Computed values

According to a mean-field microkinetic model on optB88-vdW//rev-vdW-DF2 (worse than guessing on published processes), thermal ALD of MoSi2 on Si-terminated hexagonal MoSi2(10-11) from Mo(C6H6)2, then Si2H6 (doses: 10 Pa for 2 s then 100 Pa for 10 s, with 5 s purges) (remark: this model missed its lab check; the model has no sink for the precursor's carbon, so any that stays limits growth; no growth of MoSi2, with solid SiC favoured; that may be false, as this functional puts deposition too far uphill) has a net Mo growth per cycle at 400 °C of 0.00 atoms/nm² and a net Si growth per cycle at 400 °C of 0.0062 atoms/nm².